DFT results

PET-OMAD-S (machine-learned potential) gives orthorhombic Cd<sub>2</sub>GeSe<sub>4</sub> in Aem2 a Hill shear modulus of 15.58 GPa, an E<sub>VRH</sub> of 40.79 GPa, a highest Gamma-point phonon wavenumber of the calculated cell of 275.4 1/cm, an E − E(I-4 ordering) of 55.01 meV atom⁻¹, a ν<sub>H</sub> of 0.309 and a polycrystalline longitudinal sound velocity of 3.174 km/s.

SevenNet-l3i5+D3(BJ) (machine-learned potential) predicts that trigonal Nb<sub>3</sub>TeBr<sub>7</sub> in P3m1 has a Hill shear modulus of 12.79 GPa, an E<sub>VRH</sub> of 32.80 GPa, a c<sub>11</sub> of 76.61 GPa, a c<sub>12</sub> of 22.29 GPa, a c<sub>13</sub> of 6.56 GPa and a c<sub>33</sub> of 30.40 GPa.

PET-MAD-S 1.6 (machine-learned potential) gives CaAu4P2 in R-3m a Hill shear modulus of 19.48 GPa, an E<sub>VRH</sub> of 54.20 GPa, a c<sub>11</sub> of 134.6 GPa, a c<sub>12</sub> of 96.78 GPa, a c<sub>13</sub> of 53.20 GPa and a c<sub>33</sub> of 99.62 GPa.

Stillinger-Weber (force field) gives rhombohedral Zn<sub>3</sub>HgS<sub>2</sub>Se<sub>2</sub> in R3m a Hill shear modulus of 29.64 GPa, an E<sub>VRH</sub> of 78.33 GPa, a c<sub>11</sub> of 112.1 GPa, a c<sub>12</sub> of 52.84 GPa, a c<sub>13</sub> of 50.95 GPa and a c<sub>33</sub> of 124.6 GPa.

PET-OMat-S (machine-learned potential) predicts that tetragonal In<sub>4</sub>NP<sub>2</sub>As in I-42m has a Hill shear modulus of 31.51 GPa, an E<sub>VRH</sub> of 81.23 GPa, a highest Gamma-point phonon wavenumber of the calculated cell of 455.6 1/cm, a ν<sub>H</sub> of 0.289, an empirical-model Hv of 4.758 GPa and a polycrystalline longitudinal sound velocity of 4.496 km/s.

DFT-PBEsol gives tetragonal Mn<sub>2</sub>GeSe<sub>4</sub> in I-42m a Hill shear modulus of 13.85 GPa, an E<sub>VRH</sub> of 35.74 GPa, a highest spin moment of any atom of 3.877 Bohr magnetons, a ν<sub>H</sub> of 0.290 and a polycrystalline longitudinal sound velocity of 3.074 km/s.

As measured, AgGaS2 (I-42d) has a shear modulus of 19 GPa and a Young's modulus of 52 GPa. PET-OMat-S (machine-learned potential) gives rhombohedral silver gallium sulfide (AgGaS<sub>2</sub>) in R-3m a Hill shear modulus of 19.36 GPa, an E<sub>VRH</sub> of 52.63 GPa, a c<sub>11</sub> of 89.32 GPa, a c<sub>12</sub> of 31.40 GPa, a c<sub>13</sub> of 34.62 GPa and a c<sub>33</sub> of 228.1 GPa.

EAM (force field) predicts that monoclinic intermetallic Fe<sub>3</sub>CoPt<sub>2</sub> in C2/m has a Hill shear modulus of 46.34 GPa, an E<sub>VRH</sub> of 128.3 GPa, a ν<sub>H</sub> of 0.384, a polycrystalline longitudinal sound velocity of 4.195 km/s, a v<sub>t</sub> (polycrystal) of 1.820 km/s and an elastic Debye temperature θ<sub>D</sub> of 265.9 K.